DFT results

The N_S-V_S complex in tungstenite (WS₂) (P6₃/mmc, No. 194) (2H polytype, at the measured lattice, charge +1, atom: W with 1 N at 1.94 Å and 4 S at 2.37 to 2.38 Å, 1.9 Å from the defect) was studied in r2SCAN ΔSCF (remark: such values missed their lab check, which had only other elements), where its initial-state component of the tungsten 4f XPS chemical shift, referenced to the defect-free host equals 0.73 eV.

Within r2SCAN ΔSCF, V_W in 2H-WSe₂ (P6₃/mmc, No. 194) (2H polytype, at the measured lattice, charge 0, atom: W with 6 Se at 2.44 to 2.56 Å, 3.3 Å from the defect) (remark: such values missed their lab check, which had only other elements; the ground state's spin is unsure) is found to have an initial-state component of the tungsten 4f XPS chemical shift, referenced to the defect-free host of 0.22 eV.